monoclinic YCuGa [C2/m, #12] / DFT (r2SCAN) / unscreened plasma energy of free electrons: 4.09 eV / least unscreened plasma energy over polarisations: 3.41 eV / lowest plasmon: 13.70 eV / plasmonic quality −ε1/ε2 at 633 nm: 0.37 / sunlight absorbed by an opaque piece: 43 % / daylight through a 10 nm film: 35 %
CaRu2Sb2 [I4/mmm] / DFT (r2SCAN) / unscreened plasma energy of free electrons: 3.63 eV / least unscreened plasma energy over polarisations: 3.23 eV / lowest plasmon: 15.72 eV / sunlight absorbed by an opaque piece: 53 % / daylight through a 10 nm film: 30 % / width of hyperbolic range: 0.00 eV
tetragonal YNiPdGe2 [I-4m2, #119] / DFT (r2SCAN) / unscreened plasma energy of free electrons: 5.08 eV / least unscreened plasma energy over polarisations: 4.40 eV / lowest plasmon: 15.03 eV / sunlight absorbed by an opaque piece: 43 % / daylight through a 10 nm film: 38 % / width of hyperbolic range: 0.00 eV
CaAg3Au [I4mm] / DFT (r2SCAN) / unscreened plasma energy of free electrons: 5.49 eV / least unscreened plasma energy over polarisations: 4.77 eV / lowest plasmon: 7.44 eV / plasmonic quality −ε1/ε2 at 633 nm: 0.81 / sunlight absorbed by an opaque piece: 29 % / daylight through a 10 nm film: 39 %
hexagonal Ca3AgIn3Si2 [P-62m, #189] / DFT (r2SCAN) / unscreened plasma energy of free electrons: 3.04 eV / least unscreened plasma energy over polarisations: 2.97 eV / lowest plasmon: 12.28 eV / sunlight absorbed by an opaque piece: 43 % / daylight through a 10 nm film: 15 % / width of hyperbolic range: 0.00 eV
tetragonal SrY2In3 [P4/mmm, #123] / DFT (r2SCAN) / unscreened plasma energy of free electrons: 3.64 eV / least unscreened plasma energy over polarisations: 2.37 eV / lowest plasmon: 11.80 eV / plasmonic quality −ε1/ε2 at 633 nm: 0.22 / sunlight absorbed by an opaque piece: 40 % / daylight through a 10 nm film: 22 %
tetragonal Mg5AgGa4 [P4/mmm, #123] / DFT (r2SCAN) / unscreened plasma energy of free electrons: 8.73 eV / least unscreened plasma energy over polarisations: 7.84 eV / lowest plasmon: 12.96 eV / plasmonic quality −ε1/ε2 at 633 nm: 2.7 / sunlight absorbed by an opaque piece: 13 % / daylight through a 10 nm film: 29 %
tetragonal YScPd2 [P4/mmm, #123] / DFT (r2SCAN) / unscreened plasma energy of free electrons: 6.17 eV / lowest plasmon: 10.90 eV / plasmonic quality −ε1/ε2 at 633 nm: 0.86 / sunlight absorbed by an opaque piece: 39 % / daylight through a 10 nm film: 53 % / width of hyperbolic range: 0.00 eV
monoclinic La2Cu3Zn2 [C2/m, #12] / DFT (r2SCAN) / unscreened plasma energy of free electrons: 3.37 eV / least unscreened plasma energy over polarisations: 2.77 eV / lowest plasmon: 11.83 eV / plasmonic quality −ε1/ε2 at 633 nm: 0.57 / sunlight absorbed by an opaque piece: 35 % / daylight through a 10 nm film: 31 %
tetragonal Hf2CoRh [P4/mmm, #123] / DFT (r2SCAN) / unscreened plasma energy of free electrons: 4.34 eV / least unscreened plasma energy over polarisations: 2.22 eV / lowest plasmon: 12.60 eV / sunlight absorbed by an opaque piece: 46 % / daylight through a 10 nm film: 32 % / width of hyperbolic range: 0.00 eV
HfAg2Zn3 [P4/mmm] / DFT (r2SCAN) / unscreened plasma energy of free electrons: 5.68 eV / least unscreened plasma energy over polarisations: 4.38 eV / lowest plasmon: 13.18 eV / plasmonic quality −ε1/ε2 at 633 nm: 1.3 / sunlight absorbed by an opaque piece: 30 % / daylight through a 10 nm film: 38 %
orthorhombic Mg3Zn9Ga2 [Immm, #71] / DFT (r2SCAN) / unscreened plasma energy of free electrons: 7.00 eV / least unscreened plasma energy over polarisations: 6.36 eV / lowest plasmon: 12.49 eV / plasmonic quality −ε1/ε2 at 633 nm: 0.88 / sunlight absorbed by an opaque piece: 18 % / daylight through a 10 nm film: 12 %
Y3Mg3AgZn2 [P-62m] / DFT (r2SCAN) / unscreened plasma energy of free electrons: 3.57 eV / least unscreened plasma energy over polarisations: 2.74 eV / lowest plasmon: 3.77 eV / width of clear window above plasmon: 0.00 eV / plasmonic quality −ε1/ε2 at 633 nm: 0.72 / sunlight absorbed by an opaque piece: 36 %
orthorhombic CaCu2P4 [Fddd, #70] / DFT (r2SCAN) / unscreened plasma energy of free electrons: 1.55 eV / least unscreened plasma energy over polarisations: 1.40 eV / lowest plasmon: 17.49 eV / sunlight absorbed by an opaque piece: 62 % / daylight through a 10 nm film: 32 % / width of hyperbolic range: 0.00 eV
orthorhombic CuAg2Ga8 [Immm, #71] / DFT (r2SCAN) / unscreened plasma energy of free electrons: 6.71 eV / least unscreened plasma energy over polarisations: 5.10 eV / lowest plasmon: 13.22 eV / plasmonic quality −ε1/ε2 at 633 nm: 1.1 / sunlight absorbed by an opaque piece: 19 % / daylight through a 10 nm film: 12 %
tetragonal LaAu2ZnGe [I-4m2, #119] / DFT (r2SCAN) / unscreened plasma energy of free electrons: 4.73 eV / least unscreened plasma energy over polarisations: 3.77 eV / lowest plasmon: 12.59 eV / plasmonic quality −ε1/ε2 at 633 nm: 0.28 / sunlight absorbed by an opaque piece: 39 % / daylight through a 10 nm film: 24 %
rhombohedral HfZr3C3N [R3m, #160] / DFT (r2SCAN) / unscreened plasma energy of free electrons: 4.47 eV / least unscreened plasma energy over polarisations: 3.41 eV / lowest plasmon: 16.32 eV / sunlight absorbed by an opaque piece: 56 % / daylight through a 10 nm film: 40 % / width of hyperbolic range: 0.00 eV
Hf2ZnB2 [Cmmm] / DFT (r2SCAN) / unscreened plasma energy of free electrons: 4.04 eV / least unscreened plasma energy over polarisations: 3.70 eV / lowest plasmon: 20.14 eV / sunlight absorbed by an opaque piece: 51 % / daylight through a 10 nm film: 27 % / width of hyperbolic range: 0.00 eV
Ni6Ga2B [Fm-3m] / DFT (r2SCAN) / unscreened plasma energy of free electrons: 3.59 eV / lowest plasmon: 10.06 eV / plasmonic quality −ε1/ε2 at 633 nm: 0.60 / sunlight absorbed by an opaque piece: 38 % / daylight through a 10 nm film: 33 % / mean interband ε2 from 800 to 2500 nm: 49
monoclinic NbRh6Pt2 [C2/m, #12] / DFT (r2SCAN) / unscreened plasma energy of free electrons: 4.33 eV / least unscreened plasma energy over polarisations: 4.13 eV / plasmonic quality −ε1/ε2 at 633 nm: 0.49 / sunlight absorbed by an opaque piece: 24 % / daylight through a 10 nm film: 11 % / width of hyperbolic range: 0.00 eV
orthorhombic La2SnBi5 [Cmmm, #65] / r²SCAN+rVV10 / unscreened plasma energy of free electrons: 5.83 eV / least unscreened plasma energy over polarisations: 5.72 eV / lowest plasmon: 13.42 eV / plasmonic quality −ε1/ε2 at 633 nm: 0.58 / sunlight absorbed by an opaque piece: 28 % / daylight through a 10 nm film: 20 %
CePu4Co3 [P4/mbm] / DFT (r2SCAN) / unscreened plasma energy of free electrons: 1.47 eV / least unscreened plasma energy over polarisations: 1.42 eV / lowest plasmon: 12.41 eV / plasmonic quality −ε1/ε2 at 633 nm: 0.06 / sunlight absorbed by an opaque piece: 37 % / daylight through a 10 nm film: 15 %
Y2MgCu2 [Cmmm] / DFT (r2SCAN) / unscreened plasma energy of free electrons: 4.15 eV / least unscreened plasma energy over polarisations: 2.60 eV / lowest plasmon: 12.12 eV / plasmonic quality −ε1/ε2 at 633 nm: 0.46 / sunlight absorbed by an opaque piece: 35 % / daylight through a 10 nm film: 35 %
orthorhombic Ba8RhPd2Pt [Cmmm, #65] / DFT (r2SCAN) / unscreened plasma energy of free electrons: 1.80 eV / least unscreened plasma energy over polarisations: 1.70 eV / lowest plasmon: 5.78 eV / plasmonic quality −ε1/ε2 at 633 nm: 0.37 / sunlight absorbed by an opaque piece: 53 % / daylight through a 10 nm film: 50 %